Q: What does transition-state theory on rev-vdW-DF2//r²SCAN+rVV10 give for the reaction [C4H9S]* + ZrCl4 → Cl* + [C4H9S]ZrCl3* at a full inhibitor layer of butanethiol (bound by BuSH → C4H9S* + ½ H2; 5.6 per nm²), less one molecule per cell, on bare TiN(100) (1.78 nm² cell, gas at 10 Pa) (remark: not checked against measurements; from a constrained structure, not a true saddle; the reference layer relaxed to a lower form; with estimated vibrations)?
A: The lg of the reactive collision probability at the surface at 250 °C is -14.8.

Q: What does transition-state theory on optB88-vdW//r²SCAN+rVV10 give for the reaction MoCl5 → MoCl4* + Cl* at a full inhibitor layer of benzaldehyde (bound by benzaldehyde → C7H5O* + ½ H2; 2.0 per nm²) on clean Mo(110) (in-plane cell area 1.54 nm², pressure of the gas 10 Pa) (remark: not checked against measurements; an upper limit; the inhibitors move aside, over an unknown barrier; with estimated vibrations)?
A: The lg of the reactive collision probability at the surface at 400 °C is 0.0.